1. CdZn7Se8 (F-43m): HSE06 theoretical electronic band gap Eg with SOC included 2.08 eV